Computed values

According to r2SCAN + SOC, C16H13N3 (P-1, no. 2) has a valence spin splitting of 0.00 meV, a valence spin splitting coefficient α of 0.00 eV Å, a conduction spin splitting of 0.00 meV and a conduction spin splitting coefficient α of 0.00 eV Å.